Computed values

Task: estimate the DFT (LDA) result for wurtzite AlN with Mg on 12.5% of the cation sites and Ge on 12.5% of the cation sites (stress-free, one quasi-random Al36Mg6Ge6N48 cell, single domain) (remark: the same calculation in r2SCAN+rVV10 missed its lab check).
Answer: piezoelectric constant d33 6.2 pm/V, piezoelectric constant d31 -2.6 pm/V, piezoelectric constant d15 -3.6 pm/V and piezoelectric constant d33,f of a clamped film (along c) 4.55 pm/V

Task: estimate the DFT (r2SCAN) result for w-GaN (stress-free, single domain) (remark: not checked against measurements).
Answer: piezoelectric constant d33 2.4 pm/V, piezoelectric constant d31 -1.3 pm/V, piezoelectric constant d15 -2.9 pm/V and piezoelectric constant d33,f of a clamped film (along c) 1.82 pm/V

Q: What does DFT (r2SCAN) give for wurtzite Al0.75Sc0.25N with substitutional Mg (4.17% of cations) and substitutional O (4.17% of anions) (stress-free, one quasi-random Al34Sc12Mg2N46O2 cell, single domain) (remark: the same calculation in r2SCAN+rVV10 missed its lab check)?
A: The piezoelectric constant d33 is 15.7 pm/V, the piezoelectric constant d31 is -5.9 pm/V, the piezoelectric constant d15 is -2.6 pm/V and the piezoelectric constant d33,f of a clamped film (along c) is 9.49 pm/V.

Task: estimate the r²SCAN+rVV10 result for polar orthorhombic (Pca21) Hf0.5Zr0.5O2 with Y on 6.25% of the cation sites, Ce on 3.12% of the cation sites and compensating vacancies on 1.56% of the O sites (stress-free, one quasi-random Zr15Hf14Y2CeO63 cell, single domain, axis 1 the long one and 3 along the polarization as counted from fluorite) (remark: not checked against measurements).
Answer: piezoelectric constant d33 -2.4 pm/V, piezoelectric constant d31 -1.3 pm/V, piezoelectric constant d32 -2.9 pm/V, piezoelectric constant d15 -1.6 pm/V, piezoelectric constant d24 7.8 pm/V and piezoelectric constant d33,f of a clamped film (along c) -3.76 pm/V

Task: estimate the hybrid DFT (HSE06) result for Gd–Ga co-doped polar o-phase ZrO2 (Pca2_1) with Gd on 3.12% and Ga on 3.12% of cation sites, compensated by vacancies on 1.56% of O sites (stress-free, one quasi-random Zr30GdGaO63 cell, single domain, axis 1 the long one and 3 along the polarization as counted from fluorite) (remark: not checked against measurements).
Answer: piezoelectric constant d33 -1.0 pm/V, piezoelectric constant d31 -3.2 pm/V, piezoelectric constant d32 -2.5 pm/V, piezoelectric constant d15 -2.4 pm/V, piezoelectric constant d24 10.1 pm/V and piezoelectric constant d33,f of a clamped film (along c) -2.63 pm/V

Task: estimate the r²SCAN+rVV10 result for Hf-substituted wurtzite Zn0.67Mg0.33O (cation-site fraction 4.17%) with compensating cation vacancies (cation-site fraction 4.17%) (stress-free, one quasi-random Zn28Mg16Hf2O48 cell, single domain) (remark: this method missed its lab check).
Answer: piezoelectric constant d33 44.9 pm/V, piezoelectric constant d31 -16.4 pm/V, piezoelectric constant d15 -8.3 pm/V and piezoelectric constant d33,f of a clamped film (along c) 16.57 pm/V

Q: What does DFT (r2SCAN) give for Pca2₁ Hf0.5Zr0.5O2 with 12.5% Fe on cation sites, compensated by vacancies on 3.12% of O sites (stress-free, one quasi-random Hf14Zr14Fe4O62 cell, single domain, axis 1 the long one and 3 along the polarization as counted from fluorite) (remark: not checked against measurements)?
A: The piezoelectric constant d33 is -2.0 pm/V, the piezoelectric constant d31 is -5.1 pm/V, the piezoelectric constant d32 is -2.3 pm/V, the piezoelectric constant d15 is -4.1 pm/V, the piezoelectric constant d24 is 5.7 pm/V and the piezoelectric constant d33,f of a clamped film (along c) is -3.93 pm/V.

Q: What does r²SCAN+rVV10 give for the polar o-phase of Hf0.5Zr0.5O2 (Pca2_1) with Si substituting 3.12% of the cations and 1.56% of the O sites left vacant without charge compensation (stress-free, one quasi-random Zr16Hf15SiO63 cell, single domain, axis 1 the long one and 3 along the polarization as counted from fluorite) (remark: not checked against measurements)?
A: The piezoelectric constant d33 is -1.7 pm/V, the piezoelectric constant d31 is -2.7 pm/V, the piezoelectric constant d32 is -2.8 pm/V, the piezoelectric constant d15 is -2.4 pm/V, the piezoelectric constant d24 is 7.9 pm/V and the piezoelectric constant d33,f of a clamped film (along c) is -3.37 pm/V.

Task: estimate the hybrid DFT (HSE06) result for Y–Ce co-doped polar o-phase ZrO2 (Pca2_1) with Y on 6.25% and Ce on 3.12% of cation sites, compensated by vacancies on 1.56% of O sites (stress-free, one quasi-random Zr29Y2CeO63 cell, single domain, axis 1 the long one and 3 along the polarization as counted from fluorite) (remark: not checked against measurements).
Answer: piezoelectric constant d33 -1.3 pm/V, piezoelectric constant d31 -3.0 pm/V, piezoelectric constant d32 -2.7 pm/V, piezoelectric constant d15 -2.8 pm/V, piezoelectric constant d24 8.3 pm/V and piezoelectric constant d33,f of a clamped film (along c) -3.02 pm/V

Q: What does r²SCAN+rVV10 give for wurtzite Al0.67Sc0.33N with As on 2.08% of the anion sites (stress-free, one quasi-random Al32Sc16N47As cell, single domain) (remark: this method missed its lab check)?
A: The piezoelectric constant d33 is 19.2 pm/V, the piezoelectric constant d31 is -6.9 pm/V, the piezoelectric constant d15 is -2.5 pm/V and the piezoelectric constant d33,f of a clamped film (along c) is 11.07 pm/V.

Q: What does r²SCAN+rVV10 give for Pca2₁ Hf0.5Zr0.5O2 with 12.5% Al on cation sites, compensated by vacancies on 3.12% of O sites (stress-free, one quasi-random Hf14Zr14Al4O62 cell, single domain, axis 1 the long one and 3 along the polarization as counted from fluorite) (remark: not checked against measurements; the polar phase is strongly distorted; a more distorted form of the stress-free polar phase is lower; uncertain, as one strain is very soft; linear only in small strains)?
A: The piezoelectric constant d33 is -8.7 pm/V, the piezoelectric constant d31 is -0.5 pm/V, the piezoelectric constant d32 is -0.7 pm/V, the piezoelectric constant d15 is -2.9 pm/V and the piezoelectric constant d24 is 9.1 pm/V.

Q: What does DFT (r2SCAN) give for Be-Sn co-doped wurtzite AlN with 16.7% Be and 16.7% Sn on the cation sites (stress-free, one quasi-random Al32Be8Sn8N48 cell, single domain) (remark: the same calculation in r2SCAN+rVV10 missed its lab check)?
A: The piezoelectric constant d33 is 5.3 pm/V, the piezoelectric constant d31 is -2.2 pm/V, the piezoelectric constant d15 is -2.4 pm/V and the piezoelectric constant d33,f of a clamped film (along c) is 3.95 pm/V.

Task: estimate the DFT (r2SCAN) result for Pca2₁ ZrO2 with 6.25% Mg on cation sites, compensated by vacancies on 3.12% of O sites (stress-free, one quasi-random Zr30Mg2O62 cell, single domain, axis 1 the long one and 3 along the polarization as counted from fluorite) (remark: not checked against measurements).
Answer: piezoelectric constant d33 -0.4 pm/V, piezoelectric constant d31 -0.1 pm/V, piezoelectric constant d32 -3.6 pm/V, piezoelectric constant d15 -0.3 pm/V, piezoelectric constant d24 13.0 pm/V and piezoelectric constant d33,f of a clamped film (along c) -1.63 pm/V

Q: What does hybrid DFT (HSE06) give for Mg-Sn co-doped wurtzite AlN with 16.7% Mg and 16.7% Sn on the cation sites (stress-free, one quasi-random Al32Mg8Sn8N48 cell, single domain) (remark: the same calculation in r2SCAN+rVV10 missed its lab check)?
A: The piezoelectric constant d33 is 6.8 pm/V, the piezoelectric constant d31 is -2.9 pm/V, the piezoelectric constant d15 is -3.8 pm/V and the piezoelectric constant d33,f of a clamped film (along c) is 4.94 pm/V.

Q: What does r²SCAN+rVV10 give for ZrO2 (polar orthorhombic, No. 29) doped with Nb on 3.12% of cation sites and N on 1.56% of anion sites (stress-free, one quasi-random Zr31NbO63N cell, single domain, axis 1 the long one and 3 along the polarization as counted from fluorite) (remark: not checked against measurements)?
A: The piezoelectric constant d33 is -2.4 pm/V, the piezoelectric constant d31 is -3.1 pm/V, the piezoelectric constant d32 is -3.3 pm/V, the piezoelectric constant d15 is -3.4 pm/V, the piezoelectric constant d24 is 8.9 pm/V and the piezoelectric constant d33,f of a clamped film (along c) is -4.36 pm/V.

Q: What does hybrid DFT (HSE06) give for polar orthorhombic (Pca21) HfO2 with Mg on 9.38% of the cation sites and compensating vacancies on 4.69% of the O sites (stress-free, one quasi-random Hf29Mg3O61 cell, single domain, axis 1 the long one and 3 along the polarization as counted from fluorite) (remark: not checked against measurements; uncertain, as one strain is very soft; functionals disagree widely)?
A: The piezoelectric constant d33 is -1.3 pm/V.